{"compound": "rhombohedral ordered Mg0.5Zn0.5O", "space_group": "R-3m", "method": "PBEsol", "ΔEf [eV/atom]": -2.08}